Calculated properties

Crystal & Method & Height of Sc relative to the top atomic plane of the clean surface [Å] & Sc displacement from the ideal lattice site [Å] & Sc–Ru NN distance [Å] & Bader effective charge of Sc [e] & Maximum relaxation distance of any host atom [Å] \\
\hline
Sc substituting for one Ru atom at a depth of 4.6 Å in Ru(10-10) & rev-vdW-DF2 & -4.57 & 0.02 & 2.70 & 1.34 & 0.07 \\